VSi19CN29H10 (P1) / r²SCAN / total magnetic moment per atom 0.00 μB per atom
LaYCrO₆ (P4/nmm) / r²SCAN / formation energy from the elements -2.81 eV per atom